BEEF-vdW predicts that Ta [Fd-3m] has a density of states within about 0.2 eV of the Fermi energy of 1.171 states/eV per atom.

DFT-HSE06 gives MgTi3Ru4 [R-3m] (+1% equibiaxial strain in (0001)) a mean atomic volume of 14.4 Å³/atom.

HISS predicts that C8H16N2O8S2 [P-1] (ε = -1.5% along [001], all other strain components zero) has a calculated Eg^dir of 5.406 eV.

As measured, AgSbTe2 (Fm-3m) has a bulk modulus of 45 GPa. DFT-PBEsol gives AgSbTe2 [Cmmm] a B0 of 62 GPa.

DFT-PBEsol predicts that CaCu4In [F-43m] (+1% equibiaxial strain in (110)) has a mean atomic volume of 15.4 Å³/atom.

DFT-HSE06 predicts that InGa3Al4N8 [P3m1] (+2.25% [0001] uniaxial strain) has a mean atomic volume of 11.5 Å³/atom.

DFT-r2SCAN predicts that CaTaNbIr3 [I4/mmm] has a density of states within about 0.4 eV of the Fermi energy of 0.733 states/eV per atom.

r2SCANh gives Hg2Cd4S3Se3 [P3m1] a calculated energy gap of 0.96 eV.

DFT-HSE06 predicts that NpH2 [Fm-3m] (+1.6% equibiaxial strain in (001)) (remark: not the ground state) has a mean atomic volume of 11.8 Å³/atom.

DFT-PBEsol predicts that Ba3Ca3CdAu4 [Cm] has a formation energy from the elements of -0.57 eV atom⁻¹.

vdW-DF2 gives LiCuSnTe3 [P2_1/m] (remark: doubtful: it includes the strain energy of another functional's geometry) a formation energy from the elements of -0.18 eV atom⁻¹.

DFT-r2SCAN gives Pd2Ag [I4/mmm] a Debye temperature ΘD from the average sound velocity of 283.9 K.

DFT-PBEsol gives CaCoNi2Ga4 [R-3m] a density of states within about 0.2 eV of the Fermi energy of 0.546 states/eV per atom.

vdW-DF gives Hf2SnGeO8 [Cmmm] a CBM effective mass of 0.30 m_0.

PET-OMAD-S (machine-learned potential) predicts that LiIn2Se3I [Cm] (remark: without LO-TO splitting) has a highest optical phonon frequency at Γ of 339 1/cm.

r2SCAN+rVV10 gives Hf2NbMo3 [R-3m] a density of states within about 0.2 eV of the Fermi energy of 0.554 states/eV per atom.